First-principles data

Task: estimate the optB88-vdW on rev-vdW-DF2 geometries result for an ordered monolayer of the carboxylic acid C12H24O2 (R-COOH → RCOO* + H*, R = undecyl, H* on a surface anion) on adsorbate-free monoclinic ZrO2(-111) surface (remark: not checked against measurements; a small difference, which magnifies errors).
Answer: incremental reaction energy per added molecule (2.25 → 4.51 nm⁻², negative if exothermic) -2.9 eV

Q: What does BEEF-vdW on rev-vdW-DF2 geometries give for an ordered monolayer of the phosphonic acid C18H39O3P (R-PO(OH)2 → RPO3H* + ½ H2, R = octadecyl) on bare Pt(111) surface (remark: not checked against measurements; a small difference, which magnifies errors)?
A: The incremental reaction energy per added molecule (3.75 → 4.28 nm⁻², negative if exothermic) is -1.4 eV.

Q: What does BEEF-vdW on rev-vdW-DF2 geometries give for an ordered monolayer of the alcohol C10H5F17O (R-OH → RO* + ½ H2, R = 1H,1H,2H,2H-perfluorodecyl) on bare Al(111) (remark: not checked against measurements; a thicker slab binds a little more weakly; a small difference, which magnifies errors)?
A: The incremental reaction energy per added molecule (2.42 → 2.90 nm⁻², negative if exothermic) is -1.0 eV and the incremental reaction energy per added molecule (2.90 → 3.63 nm⁻², negative if exothermic) is -1.8 eV.

Task: estimate the BEEF-vdW on rev-vdW-DF2 geometries result for an ordered monolayer of the thiol C6HF5S (R-SH → RS* + H*, R = pentafluorophenyl, H* on a surface anion) on clean (10-10) facet of GaN (remark: not checked against measurements; a small difference, which magnifies errors).
Answer: incremental reaction energy per added molecule (2.43 → 3.04 nm⁻², negative if exothermic) -2.3 eV and incremental reaction energy per added molecule (3.04 → 4.06 nm⁻², negative if exothermic) -2.2 eV

Q: What does BEEF-vdW on rev-vdW-DF2 geometries give for an ordered monolayer of the carboxylic acid C9H18O2 (R-COOH → RCOO* + ½ H2, R = octyl) on bare CoSi2(111), ending in a Si-Co-Si trilayer (remark: not checked against measurements; a small difference, which magnifies errors; at one density or more, includes a rearrangement of the surface)?
A: The incremental reaction energy per added molecule (4.10 → 5.47 nm⁻², negative if exothermic) is 3.4 eV.

Q: What does BEEF-vdW on rev-vdW-DF2 geometries give for an ordered monolayer of the amine C6H7N (R-NH2 → RNH2*, R = phenyl) on bare Mo(110) surface (remark: not checked against measurements; a small difference, which magnifies errors)?
A: The incremental reaction energy per added molecule (4.09 → 4.77 nm⁻², negative if exothermic) is -0.7 eV.

Q: What does rev-vdW-DF2 give for an ordered monolayer of the carboxylic acid C11H5F17O2 (R-COOH → RCOO* + ½ H2, R = 1H,1H,2H,2H-perfluorodecyl) on bare Re(0001) surface (remark: not checked against measurements; a small difference, which magnifies errors)?
A: The incremental reaction energy per added molecule (2.54 → 3.05 nm⁻², negative if exothermic) is -2.3 eV and the incremental reaction energy per added molecule (3.05 → 3.81 nm⁻², negative if exothermic) is -1.9 eV.

Q: What does optB88-vdW on rev-vdW-DF2 geometries give for an ordered monolayer of the carboxylic acid C12H22O2 (R-COOH → RCOO* + ½ H2, R = undec-10-enyl) on bare Cu(100) surface (remark: not checked against measurements; a small difference, which magnifies errors)?
A: The incremental reaction energy per added molecule (3.94 → 4.51 nm⁻², negative if exothermic) is -2.2 eV and the incremental reaction energy per added molecule (4.51 → 5.26 nm⁻², negative if exothermic) is -2.6 eV.

Task: estimate the rev-vdW-DF2 result for an ordered monolayer of the thiol C10H5F17S (R-SH → RS* + ½ H2, R = 1H,1H,2H,2H-perfluorodecyl) on clean (110) facet of NiAl (remark: not checked against measurements; a small difference, which magnifies errors).
Answer: incremental reaction energy per added molecule (2.47 → 2.89 nm⁻², negative if exothermic) -1.6 eV and incremental reaction energy per added molecule (2.89 → 3.46 nm⁻², negative if exothermic) -1.9 eV

Q: What does BEEF-vdW on rev-vdW-DF2 geometries give for an ordered monolayer of the carboxylic acid C8H8O2 (R-COOH → RCOO* + ½ H2, R = benzyl) on bare Ag(111) surface (remark: not checked against measurements; a small difference, which magnifies errors)?
A: The incremental reaction energy per added molecule (3.47 → 3.97 nm⁻², negative if exothermic) is 0.9 eV and the incremental reaction energy per added molecule (3.97 → 4.63 nm⁻², negative if exothermic) is -0.8 eV.

Q: What does r2SCAN+rVV10 on rev-vdW-DF2 geometries give for an ordered monolayer of the sulfonic acid C18H38O3S (R-SO3H → RSO3* + H*, R = octadecyl, H* on a surface anion) on bare tetragonal SrTiO3(001), SrO-ended (remark: not checked against measurements; a small difference, which magnifies errors)?
A: The incremental reaction energy per added molecule (2.20 → 3.30 nm⁻², negative if exothermic) is -4.3 eV and the incremental reaction energy per added molecule (3.30 → 4.95 nm⁻², negative if exothermic) is -3.7 eV.

Q: What does BEEF-vdW on rev-vdW-DF2 geometries give for an ordered monolayer of the carboxylic acid C5H10O2 (R-COOH → RCOO* + H*, R = butyl, H* on a surface anion) on clean (10-10) facet of AlN (remark: not checked against measurements; a small difference, which magnifies errors)?
A: The incremental reaction energy per added molecule (2.59 → 3.24 nm⁻², negative if exothermic) is -4.6 eV and the incremental reaction energy per added molecule (3.24 → 4.32 nm⁻², negative if exothermic) is -2.6 eV.

Q: What does rev-vdW-DF2 give for an ordered monolayer of the alcohol C4H10O (R-OH → RO* + H*, R = butyl, H* on a surface anion) on clean (110) facet of RuO2 (remark: not checked against measurements; r2SCAN+rVV10's magnetism here may be an artefact; a small difference, which magnifies errors; at one density or more, without spin, though the layer may be magnetic)?
A: The incremental reaction energy per added molecule (2.55 → 3.40 nm⁻², negative if exothermic) is -1.1 eV.

Task: estimate the rev-vdW-DF2 result for an ordered monolayer of the thiol C10H5F17S (R-SH → RS* + H*, R = 1H,1H,2H,2H-perfluorodecyl, H* on a surface anion) on adsorbate-free α-Al2O3(1-102) (remark: not checked against measurements; a small difference, which magnifies errors).
Answer: incremental reaction energy per added molecule (2.05 → 2.74 nm⁻², negative if exothermic) -1.9 eV and incremental reaction energy per added molecule (2.74 → 3.08 nm⁻², negative if exothermic) -0.8 eV

Q: What does optB88-vdW on rev-vdW-DF2 geometries give for an ordered monolayer of the sulfonic acid C12H26O3S (R-SO3H → RSO3* + H*, R = dodecyl, H* on a surface anion) on clean rutile TiO2 (110) surface (remark: not checked against measurements; sensitive to the slab's thickness; a small difference, which magnifies errors; at one density or more, not every molecule is bonded to the surface; at one density or more, protons moved, so the layer isn't quite the equation's product)?
A: The incremental reaction energy per added molecule (3.49 → 5.23 nm⁻², negative if exothermic) is -2.1 eV.

Q: What does rev-vdW-DF2 give for an ordered monolayer of the amine C18H39N (R-NH2 → RNH2*, R = octadecyl) on bare rutile GeO2(110) (remark: not checked against measurements; sensitive to the slab's thickness; a small difference, which magnifies errors; at one density or more, not every molecule is bonded to the surface)?
A: The incremental reaction energy per added molecule (3.74 → 4.20 nm⁻², negative if exothermic) is -1.8 eV.